First-principles data

r²SCAN predicts that an O atom (bonded to 3 Ga and 1 Zn; 2.39 Å from the defect) at an O vacancy (charge 0; the missing O was bonded to 3 Ga; nearest metals Ga at 1.5 Å, Ga at 1.7 Å, Ga at 2.3 Å, Ga at 3.1 Å and Zn at 3.1 Å) in amorphous mixed oxide of indium, gallium and zinc in the atomic proportions 1:4:1 (remark: not checked against measurements; a learned potential made the glass; with the core hole its sign may differ) has an initial-state O 1s binding-energy shift (relative to its element's mean in the defect-free film) of 0.86 eV and an initial-state O 1s binding-energy shift (relative to the same atom without the defect) of 0.50 eV.
r²SCAN gives an O atom (bonded to 1 In and 2 Ga; 2.35 Å from the defect) at an O vacancy (charge +2; the missing O was bonded to 3 Ga; nearest metals Ga at 1.7 Å, Ga at 2.1 Å, Ga at 2.2 Å, Ga at 2.4 Å and Ga at 3.2 Å) in In-Ga-O in the amorphous phase (In:Ga at. ratio 1:5) (remark: not checked against measurements; a learned potential made the glass; without the cell's charged background, about 0.2 eV higher per unit of positive charge; with the core hole its sign may differ) an initial-state O 1s binding-energy shift (relative to its element's mean in the defect-free film) of -0.07 eV and an initial-state O 1s binding-energy shift (relative to the same atom without the defect) of 0.04 eV.
r²SCAN gives an O atom (bonded to 1 Ga and 3 Zn; 3.42 Å from the defect) at interstitial H (charge -1; as a hydroxyl; nearest metals Zn at 2.3 Å, Zn at 2.4 Å, In at 2.5 Å, Zn at 2.8 Å and Zn at 3.1 Å) in amorphous mixed oxide of indium, gallium and zinc in the atomic proportions 1:1:2 (remark: not checked against measurements; a learned potential made the glass; metals trap two of the electrons, and in HSE06 such forms are almost never as stable as charge +1; without the cell's charged background, about 0.2 eV higher per unit of positive charge; with the core hole its sign may differ) an initial-state O 1s binding-energy shift (relative to its element's mean in the defect-free film) of -0.31 eV and an initial-state O 1s binding-energy shift (relative to the same atom without the defect) of -0.23 eV.
r²SCAN gives an O atom (bonded to 2 In and 2 Ga; to 1 In and 2 Ga without the defect; 2.63 Å from the defect) at interstitial H (charge -1; as H on metal; nearest metals Ga at 1.5 Å, Ga at 3.0 Å, In at 3.0 Å, Ga at 3.1 Å and Ga at 3.2 Å) in In-Ga-O in the amorphous phase (In:Ga at. ratio 3:1) (remark: not checked against measurements; a learned potential made the glass; usually not the lowest form at this charge; without the cell's charged background, about 0.2 eV higher per unit of positive charge; with the core hole its sign may differ) an initial-state O 1s binding-energy shift (relative to its element's mean in the defect-free film) of 0.54 eV and an initial-state O 1s binding-energy shift (relative to the same atom without the defect) of 0.12 eV.
r²SCAN gives an O vacancy holding one H (charge +1) in InGaZnO4 (amorphous, low density, 5.53 g/cm³) (remark: not checked against measurements; a learned potential made the glass; without the cell's charged background, about 0.2 eV higher per unit of positive charge; with the core hole its sign may differ; some sites aren't minima in HSE06; some sites include a lasting rearrangement of the glass) an initial-state O 1s binding-energy shift (averaged over the O within 4 Å of the defect, relative to the same atoms without it, mean over 24 sites) of 0.10 eV, an initial-state O 1s binding-energy shift (averaged over the O within 4 Å of the defect, relative to the same atoms without it, lowest of 24 sites) of -0.17 eV and an initial-state O 1s binding-energy shift (averaged over the O within 4 Å of the defect, relative to the same atoms without it, highest of 24 sites) of 0.27 eV.
r²SCAN predicts that an O atom (bonded to 3 Ga; 3.57 Å from the defect) at interstitial H (charge +1; as a hydroxyl; nearest metals Ga at 2.3 Å, Zn at 2.3 Å, Ga at 2.4 Å, Ga at 2.6 Å and Zn at 2.8 Å) in Ga-Zn-O in the amorphous phase (Ga:Zn at. ratio 1:1) (remark: not checked against measurements; a learned potential made the glass; without the cell's charged background, about 0.2 eV higher per unit of positive charge; with the core hole its sign may differ) has an initial-state O 1s binding-energy shift (relative to its element's mean in the defect-free film) of 0.05 eV and an initial-state O 1s binding-energy shift (relative to the same atom without the defect) of 0.11 eV.
r²SCAN predicts that an O atom (bonded to 1 In and 2 Ga; 3.11 Å from the defect) at interstitial H (charge +1; as a hydroxyl; nearest metals Ga at 2.6 Å, In at 2.6 Å, Ga at 2.7 Å, In at 2.8 Å and In at 3.0 Å) in amorphous mixed oxide of indium, gallium and zinc in the atomic proportions 2:3:1 (remark: not checked against measurements; a learned potential made the glass; without the cell's charged background, about 0.2 eV higher per unit of positive charge; with the core hole its sign may differ) has an initial-state O 1s binding-energy shift (relative to its element's mean in the defect-free film) of -0.04 eV and an initial-state O 1s binding-energy shift (relative to the same atom without the defect) of -0.11 eV.
r²SCAN gives an O atom (bonded to 3 In and 1 Ga; 2.89 Å from the defect) at interstitial H (charge -1; as H on metal; nearest metals Zn at 1.8 Å, In at 1.8 Å, Ga at 2.3 Å, Zn at 2.6 Å and In at 3.5 Å) in amorphous In-Ga-Zn oxide (In:Ga:Zn = 3:1:2) (remark: not checked against measurements; a learned potential made the glass; usually not the lowest form at this charge; without the cell's charged background, about 0.2 eV higher per unit of positive charge; with the core hole its sign may differ) an initial-state O 1s binding-energy shift (relative to its element's mean in the defect-free film) of 0.46 eV and an initial-state O 1s binding-energy shift (relative to the same atom without the defect) of -0.06 eV.
r²SCAN gives an O atom (bonded to 3 In and 1 Zn; 3.79 Å from the defect) at an O vacancy (charge +2; the missing O was bonded to 1 In, 1 Ga and 1 Zn; nearest metals Zn at 2.1 Å, Ga at 2.4 Å, In at 2.5 Å, In at 3.0 Å and Zn at 3.0 Å) in amorphous mixed oxide of indium, gallium and zinc in the atomic proportions 4:2:3 (remark: not checked against measurements; a learned potential made the glass; without the cell's charged background, about 0.2 eV higher per unit of positive charge; with the core hole its sign may differ) an initial-state O 1s binding-energy shift (relative to its element's mean in the defect-free film) of -0.25 eV and an initial-state O 1s binding-energy shift (relative to the same atom without the defect) of 0.08 eV.
r²SCAN gives an O atom (bonded to 1 Ga and 2 Zn; 3.60 Å from the defect) at an O vacancy holding one H (charge -1; as H on metal; the missing O was bonded to 2 Ga and 2 Zn; nearest metals Ga at 1.8 Å, Zn at 2.6 Å, Zn at 2.8 Å, Zn at 3.3 Å and Zn at 3.4 Å) in amorphous Ga-Zn oxide (Ga:Zn = 1:2) (remark: not checked against measurements; a learned potential made the glass; metals trap two of the electrons, and in HSE06 such forms are almost never as stable as charge +1; includes a lasting rearrangement of the glass; without the cell's charged background, about 0.2 eV higher per unit of positive charge; with the core hole its sign may differ) an initial-state O 1s binding-energy shift (relative to its element's mean in the defect-free film) of -0.24 eV and an initial-state O 1s binding-energy shift (relative to the same atom without the defect) of -0.16 eV.
r²SCAN gives an O atom (bonded to 4 In; 3.60 Å from the defect) at interstitial H (charge +1; as a hydroxyl; nearest metals In at 2.5 Å, In at 2.6 Å, In at 2.7 Å, In at 2.7 Å and In at 3.0 Å) in amorphous mixed oxide of indium, gallium and zinc in the atomic proportions 5:1:3 (remark: not checked against measurements; a learned potential made the glass; without the cell's charged background, about 0.2 eV higher per unit of positive charge; with the core hole its sign may differ) an initial-state O 1s binding-energy shift (relative to its element's mean in the defect-free film) of -0.41 eV and an initial-state O 1s binding-energy shift (relative to the same atom without the defect) of -0.02 eV.
r²SCAN predicts that an O atom (bonded to 1 In and 4 Zn; 3.71 Å from the defect) at interstitial H (charge -1; as H on metal; nearest metals Zn at 1.7 Å, Zn at 1.8 Å, In at 2.8 Å, Zn at 2.9 Å and Zn at 3.1 Å) in In-Zn-O in the amorphous phase (In:Zn at. ratio 1:1) (remark: not checked against measurements; a learned potential made the glass; usually not the lowest form at this charge; without the cell's charged background, about 0.2 eV higher per unit of positive charge; with the core hole its sign may differ) has an initial-state O 1s binding-energy shift (relative to its element's mean in the defect-free film) of -0.39 eV and an initial-state O 1s binding-energy shift (relative to the same atom without the defect) of -0.02 eV.
r²SCAN predicts that an O atom (bonded to 3 In and 1 Zn; 3.04 Å from the defect) at interstitial H (charge +1; as a hydroxyl; nearest metals Zn at 2.3 Å, In at 2.6 Å, Ga at 2.7 Å, In at 2.7 Å and In at 2.9 Å) in amorphous mixed oxide of indium, gallium and zinc in the atomic proportions 4:1:1 (remark: not checked against measurements; a learned potential made the glass; includes a lasting rearrangement of the glass; without the cell's charged background, about 0.2 eV higher per unit of positive charge; with the core hole its sign may differ) has an initial-state O 1s binding-energy shift (relative to its element's mean in the defect-free film) of 0.47 eV and an initial-state O 1s binding-energy shift (relative to the same atom without the defect) of 0.67 eV.
r²SCAN predicts that an O atom (bonded to 2 In, 1 Ga and 1 Zn; 3.80 Å from the defect) at an O vacancy (charge 0; the missing O was bonded to 1 In, 1 Ga and 1 Zn; nearest metals Zn at 1.5 Å, Ga at 1.6 Å, In at 2.5 Å, Ga at 3.1 Å and Ga at 3.1 Å) in amorphous mixed oxide of indium, gallium and zinc in the atomic proportions 1:3:2 (remark: not checked against measurements; a learned potential made the glass; with the core hole its sign may differ) has an initial-state O 1s binding-energy shift (relative to its element's mean in the defect-free film) of 0.32 eV and an initial-state O 1s binding-energy shift (relative to the same atom without the defect) of 0.19 eV.
r²SCAN gives an O atom (bonded to 2 In and 2 Zn; 2.88 Å from the defect) at an O vacancy (charge +2; the missing O was bonded to 2 In and 1 Zn; nearest metals In at 2.2 Å, Zn at 2.4 Å, In at 2.4 Å, In at 3.1 Å and Zn at 3.2 Å) in amorphous In-Ga-Zn oxide (In:Ga:Zn = 2:1:1) (remark: not checked against measurements; a learned potential made the glass; without the cell's charged background, about 0.2 eV higher per unit of positive charge; with the core hole its sign may differ) an initial-state O 1s binding-energy shift (relative to its element's mean in the defect-free film) of -0.07 eV and an initial-state O 1s binding-energy shift (relative to the same atom without the defect) of 0.14 eV.
r²SCAN gives an O atom (neighbours Zn at 1.86 Å (which has 4 O), Zn at 1.90 Å (4 O), Zn at 1.92 Å (4 O); 3.65 Å from the defect) at interstitial H (charge -1; as H on metal; nearest metals Zn at 1.7 Å, Zn at 1.7 Å, Zn at 2.5 Å, Zn at 2.7 Å and Zn at 2.8 Å) in amorphous In-Zn oxide (In:Zn = 1:3) (remark: not checked against measurements; a learned potential made the glass; usually not the lowest form at this charge; without the cell's charged background, about 0.2 eV higher per unit of positive charge; with the core hole its sign may differ) an initial-state O 1s binding-energy shift (relative to its element's mean in the defect-free film) of -0.99 eV and an initial-state O 1s binding-energy shift (relative to the same atom without the defect) of -0.63 eV.
r²SCAN predicts that an O atom (bonded to 1 In and 2 Ga; 3.30 Å from the defect) at an O vacancy holding one H (charge -1; as H on metal; the missing O was bonded to 2 In and 1 Ga; nearest metals In at 1.4 Å, In at 1.9 Å, Ga at 2.2 Å, In at 3.4 Å and In at 3.4 Å) in In-Ga-O in the amorphous phase (In:Ga at. ratio 2:1) (remark: not checked against measurements; a learned potential made the glass; metals trap two of the electrons, and in HSE06 such forms are almost never as stable as charge +1; without the cell's charged background, about 0.2 eV higher per unit of positive charge; with the core hole its sign may differ) has an initial-state O 1s binding-energy shift (relative to its element's mean in the defect-free film) of 0.04 eV and an initial-state O 1s binding-energy shift (relative to the same atom without the defect) of -0.03 eV.
r²SCAN gives an O atom (bonded to 1 In, 1 Ga and 2 Zn; 3.76 Å from the defect) at interstitial H (charge +1; as a hydroxyl; nearest metals In at 2.6 Å, In at 2.8 Å, In at 2.9 Å, In at 3.0 Å and Ga at 3.1 Å) in amorphous mixed oxide of indium, gallium and zinc in the atomic proportions 2:2:1 (remark: not checked against measurements; a learned potential made the glass; without the cell's charged background, about 0.2 eV higher per unit of positive charge; with the core hole its sign may differ) an initial-state O 1s binding-energy shift (relative to its element's mean in the defect-free film) of -0.02 eV and an initial-state O 1s binding-energy shift (relative to the same atom without the defect) of 0.05 eV.
r²SCAN gives an O atom (bonded to 4 In; 2.63 Å from the defect) at an O vacancy (charge +2; the missing O was bonded to 4 In; nearest metals In at 1.9 Å, In at 2.3 Å, In at 2.6 Å, In at 2.8 Å and In at 3.0 Å) in a-In2O3 (remark: not checked against measurements; a learned potential made the glass; without the cell's charged background, about 0.2 eV higher per unit of positive charge; with the core hole its sign may differ) an initial-state O 1s binding-energy shift (relative to its element's mean in the defect-free film) of 0.27 eV and an initial-state O 1s binding-energy shift (relative to the same atom without the defect) of 0.14 eV.
r²SCAN predicts that an O atom (bonded to 1 In and 3 Zn; 2.94 Å from the defect) at an O vacancy holding one H (charge -1; as H on metal; the missing O was bonded to 1 Ga and 3 Zn; nearest metals Zn at 1.4 Å, Zn at 1.4 Å, Zn at 1.6 Å, Zn at 3.4 Å and Zn at 3.4 Å) in amorphous mixed oxide of indium, gallium and zinc in the atomic proportions 1:3:6 (remark: not checked against measurements; a learned potential made the glass; metals trap two of the electrons, and in HSE06 such forms are almost never as stable as charge +1; without the cell's charged background, about 0.2 eV higher per unit of positive charge; with the core hole its sign may differ) has an initial-state O 1s binding-energy shift (relative to its element's mean in the defect-free film) of -0.63 eV and an initial-state O 1s binding-energy shift (relative to the same atom without the defect) of 0.04 eV.
r²SCAN gives an O atom (bonded to 1 Ga and 3 Zn; 2.81 Å from the defect) at interstitial H (charge -1; as a hydroxyl; nearest metals Ga at 2.4 Å, Zn at 2.5 Å, Zn at 2.6 Å, Ga at 2.8 Å and Ga at 3.0 Å) in amorphous mixed oxide of indium, gallium and zinc in the atomic proportions 1:1:4 (remark: not checked against measurements; a learned potential made the glass; it may ionize in a larger cell; metals trap two of the electrons, and in HSE06 such forms are almost never as stable as charge +1; without the cell's charged background, about 0.2 eV higher per unit of positive charge; with the core hole its sign may differ) an initial-state O 1s binding-energy shift (relative to its element's mean in the defect-free film) of 0.05 eV and an initial-state O 1s binding-energy shift (relative to the same atom without the defect) of -0.15 eV.
r²SCAN gives an O atom (bonded to 2 In and 2 Ga; 3.59 Å from the defect) at an O vacancy (charge +2; the missing O was bonded to 2 In and 2 Zn; nearest metals Zn at 2.2 Å, In at 2.4 Å, In at 2.5 Å, Zn at 2.7 Å and Ga at 3.4 Å) in amorphous mixed oxide of indium, gallium and zinc in the atomic proportions 3:1:1 (remark: not checked against measurements; a learned potential made the glass; without the cell's charged background, about 0.2 eV higher per unit of positive charge; with the core hole its sign may differ) an initial-state O 1s binding-energy shift (relative to its element's mean in the defect-free film) of 0.57 eV and an initial-state O 1s binding-energy shift (relative to the same atom without the defect) of 0.22 eV.
r²SCAN predicts that an O atom (bonded to 2 Ga and 1 Zn; 3.42 Å from the defect) at an O vacancy holding one H (charge -1; as H on metal; the missing O was bonded to 2 Ga and 1 Zn; nearest metals Ga at 1.4 Å, Zn at 1.5 Å, Ga at 2.1 Å, Zn at 3.1 Å and Ga at 3.3 Å) in amorphous Ga-Zn oxide (Ga:Zn = 2:1) (remark: not checked against measurements; a learned potential made the glass; metals trap two of the electrons, and in HSE06 such forms are almost never as stable as charge +1; without the cell's charged background, about 0.2 eV higher per unit of positive charge; with the core hole its sign may differ) has an initial-state O 1s binding-energy shift (relative to its element's mean in the defect-free film) of 0.13 eV and an initial-state O 1s binding-energy shift (relative to the same atom without the defect) of -0.17 eV.
r²SCAN predicts that an O atom (bonded to 2 In and 2 Ga; 3.59 Å from the defect) at an O vacancy holding one H (charge +1; as H on metal; the missing O was bonded to 2 In, 1 Ga and 1 Zn; nearest metals In at 2.1 Å, In at 2.3 Å, Ga at 2.3 Å, Zn at 3.0 Å and Zn at 3.4 Å) in amorphous mixed oxide of indium, gallium and zinc in the atomic proportions 2:1:3 (remark: not checked against measurements; a learned potential made the glass; without the cell's charged background, about 0.2 eV higher per unit of positive charge; with the core hole its sign may differ) has an initial-state O 1s binding-energy shift (relative to its element's mean in the defect-free film) of -0.15 eV and an initial-state O 1s binding-energy shift (relative to the same atom without the defect) of 0.07 eV.